{"formula": "4H-metallic silver", "sg": "P6_3/mmc", "case": "biaxially strained by -1% in the (0001) plane", "xc": "DFT (LDA)", "remark": "doubtful", "elastic strain energy [meV/atom]": 2.000}
{"formula": "wolframite-type scandium orthoniobate", "case": "+2% strain applied along the [001] axis", "xc": "r²SCAN+SOC", "elastic strain energy [meV/atom]": 3.124, "uniaxial tensile stress (negative in compression) [GPa]": 4.339}